Calculated properties

According to vdW-DF, B2S3 (R-3c) has an electron band mass of 0.43 m0.
At the PBE+D3(BJ) level, HfAsI (P3m1) shows an electron band mass of 0.47 m0.
According to DFT-LDA, Cs$_{2}$I$_{6}$PbSn (Pmc2$_{1}$) (under biaxial strain of -0.75% in the (001) plane) has an electron band mass of 0.46 m0.
According to PBEsol+D3, GaIn$_{2}$P$_{3}$ (Imm2) (uniaxial [010] strain of +1.6%) has an electron band mass of 0.07 m0.
At the GGA-PBEsol level, O$_{8}$Si$_{3}$Sn (P2/m) (under biaxial strain of +1.6% in the (001) plane) shows an electron band mass of 0.38 m0.
At the r2SCAN+D3(BJ)-ATM level, PtS$_{4}$Zr (P2/c) (at a pressure of 1 GPa) shows an electron band mass of 1.02 m0.
According to GGA-PBE, CdH$_{6}$Pt (R$\bar{3}$) has an electron band mass of 0.32 m0.
At the PBE+D3 level, N$_{4}$Sn$_{3}$ (P31c) shows an electron band mass of 0.10 m0.
At the optB88-vdW level, AlN$_{2}$Sc (R$\bar{3}$m) (uniaxial [11$\bar{2}$0] strain of +1%) (remark: doubtful) shows an electron band mass of 0.39 m0.
According to DFT-LDA, CdO$_{4}$Sn$_{3}$ (Cm) has an electron band mass of 0.38 m0.
At the GGA-PBE level, GaO$_{4}$ScZn (R3m) (uniaxial [11$\bar{2}$0] strain of -4.5%) shows an electron band mass of 0.33 m0.
According to GGA-PBE, K$_{2}$Se$_{5}$ (P2$_{1}$2$_{1}$2$_{1}$) (remark: doubtful: the k-points may have missed a band edge, or a crossing of bands) has an electron band mass of 0.92 m0.
According to PBE+D4, AgBiCl$_{4}$ (C2/m) has an electron band mass of 0.76 m0.
At the optB88-vdW level, Ruddlesden–Popper Ba$_{3}$O$_{7}$Zr$_{2}$ (shear strain of +3% between the [110] and [001] directions) shows an electron band mass of 0.53 m0.
According to r²SCAN, LaLuO$_{3}$ (P3m1) has an electron band mass of 1.16 m0.
According to GGA-PBEsol, defect chalcopyrite Al$_{2}$CdS$_{4}$ has an electron band mass of 0.26 m0.